Calculated properties

rhombohedral HgInAsS (R3m) was studied in B1WC (remark: doubtful: the run may have ended in a false, metastable or unconverged electronic or spin state), where its theoretical band gap equals 0.0 eV.